DFT results

| Compound | Case | Functional | Remark | Result |
|---|---|---|---|---|
| clean Si(111)-2×2 with adatoms | reaction SiH3Cl(g) → SiH3* + Cl* (dissociative adsorption; SiH3 goes to the Si rest atom and Cl to the Si adatom) at an adatom and the nearest rest atom (bare Si and bare Si), 1.54 nm² cell | HSE06-D3(BJ)//r²SCAN+rVV10 | r2SCAN+rVV10 missed its lab check on barriers | ΔE‡ relative to the adsorbed reactants 0.08 eV; saddle-point energy relative to the reactant asymptote -0.40 eV; backward energy barrier 1.95 eV; overall Ea (max. rise from any state to a later state) 0.08 eV |
| otherwise H-covered Si(001)-2×1 | reaction AsH3(g) → AsH2* + H* (dissociative adsorption; AsH2 goes to the Si atom and H to the Ge atom) at the two atoms of one dimer (bare Si and bare Ge), 2.36 nm² cell | ωB97M-V//r²SCAN+rVV10 | r2SCAN+rVV10 missed its lab check on barriers | activation energy with respect to the adsorbed reactant 0.83 eV; ΔETS with reactants at infinite separation as reference -0.11 eV; activation energy for the back reaction 2.25 eV |
| α-AlF₃(011̄2) plus one AlF₃ unit | ligand transfer F* + SiCl4 → Cl* + SiFCl3, which hands Cl to the added Al atom (originally bonded to 5 F; already with 2 Cl in place of as many F), 1.92 nm² cell | ωB97M-V//r²SCAN+rVV10 | r2SCAN+rVV10 missed its lab check on barriers; a higher saddle may lie on the way; the barrier may be largely the molecule's release from another site | reaction barrier with respect to the adsorbed reactant 0.75 eV; saddle-point energy relative to the separated reactants 0.05 eV |
| SiO₂(101) surface (α-cristobalite) bearing 4.9 OH/nm² as single silanols | reaction O-H* + Mo(NtBu)2(NMe2)2 → O-Mo(NtBu)(NHtBu)(NMe2)2* (addition across a double bond), 1.63 nm² cell | HSE06-D3(BJ)//r²SCAN+rVV10 | not checked against measurements | activation energy with respect to the adsorbed reactant 0.45 eV; ΔETS with reactants at infinite separation as reference -0.77 eV; activation energy for the back reaction 0.53 eV; effective energy barrier (largest climb from any state to any later state on the path) 0.45 eV |
| uncovered Ru(0001) surface | reaction MoCl5 → MoCl4* + Cl* (dissociative adsorption), 1.01 nm² cell | RPBE//r²SCAN+rVV10 | r2SCAN+rVV10 missed its lab check on barriers | activation energy with respect to the adsorbed reactant 0.12 eV; ΔETS with reactants at infinite separation as reference -2.88 eV |
| SnF₄(001) facet | ligand transfer F* + SiHCl(CH3)2 → Cl* + SiHF(CH3)2, which hands Cl to a top Sn atom (originally bonded to 6 F), 1.65 nm² cell | ωB97M-V//r²SCAN+rVV10 | r2SCAN+rVV10 missed its lab check on barriers; a higher saddle may lie on the way | reaction barrier with respect to the adsorbed reactant 0.66 eV; saddle-point energy relative to the separated reactants 0.24 eV; reverse activation barrier relative to the adsorbed products 1.53 eV |
| amorphous Si₃N₄, surface groups: 4.3 NH₂/nm² + 4.3 NH/nm² | reaction N-H* + SiMe3Cl → N-SiMe3* + HCl (SiMe3Cl = chlorotrimethylsilane), 1.16 nm² cell | HSE06-D3(BJ)//r²SCAN+rVV10 | r2SCAN+rVV10 missed its lab check on barriers; its edge-sharing tetrahedra may be unusually reactive; one patch of a glass that a learned potential made; the slab has a lower form | energy barrier with respect to the adsorbed state 0.91 eV; ΔE‡ relative to the separated reactants 0.25 eV |
| clean TiN (100) facet | reaction Hf(OiPr)4 → C12H27HfO4* + H* (by C-H scission, with the H going to the surface's N; Hf(OiPr)4 = tetraisopropoxohafnium), 1.78 nm² cell | r²SCAN+rVV10 | this method missed its lab check on barriers | energy barrier with respect to the adsorbed state 1.29 eV; ΔE‡ relative to the separated reactants -2.80 eV |
| amorphous Al₂O₃ with 7.2 OH/nm² | reaction C6H5S* + H* → PhSH at a full inhibitor layer of benzenethiol (bound by PhSH + OH* → C6H5S* + H2O; 2.7 per nm²), 1.11 nm² cell | rev-vdW-DF2//r²SCAN+rVV10 | r2SCAN+rVV10 missed its lab check on layers' densities and losses; one patch of a glass that a learned potential made; the reference surface relaxed to a lower form; the slab has a lower form | activation energy 0.26 eV; reaction energy before product desorption -0.17 eV |
| Al(111) with 0.9×10¹⁴ Cl/cm² on its terrace | etch step *AlCl + *Cl → AlCl2(g) (the Al is an adatom, and takes Cl from the terrace), 1.10 nm² cell | r²SCAN+rVV10 | not checked against measurements; the saddle may be that of another motion | activation barrier 0.04 eV; reverse activation barrier relative to the adsorbed products 0.39 eV |
| FSG (SiOF) with 7 at.% F (modeled as Si₃₆F₈O₆₈) | reaction Si-O + NH3 → Si-NH2 + H-O of one molecule with one Si-O bond, at one 1.63 Å bond picked for a low transition state and for a low product, with the attacked Si bonded to 4 O, and the leaving O to 2 Si at an angle of 123° to the bond | r²SCAN+rVV10 | barely checked against measurements; the glass is a bond-switching model; other bonds change too; probably about 0.2 eV too low, to judge by coupled cluster on molecules; includes the molecule's move from another atom, where it may react more easily | Ea (from the molecule's lowest state next to the bond) 0.86 eV |
| hydroxylated monoclinic HfO₂(1̄11) surface with terminal and bridging OH densities of 2.3 and 2.3 nm⁻², respectively | reaction O-HfBr3* + H2O → O-HfBr2(OH)* + HBr (co-reactant's ligand exchange; following O-H* + HfBr4 → O-HfBr3* + HBr; the grafted Hf is bonded to two O and one OH of the surface), 1.31 nm² cell | rev-vdW-DF2//r²SCAN+rVV10 | r2SCAN+rVV10 missed its lab check on barriers; a higher saddle may lie on the way; a lower path may exist; other bonds change too; the barrier may be largely the molecule's release from another site | activation energy with respect to the adsorbed reactant 1.58 eV; ΔETS with reactants at infinite separation as reference 0.03 eV; ΔE‡_rev (referenced to an intermediate) 0.65 eV; energetic span of the reaction path, desorption included (largest rise from any state to a later one) 1.72 eV |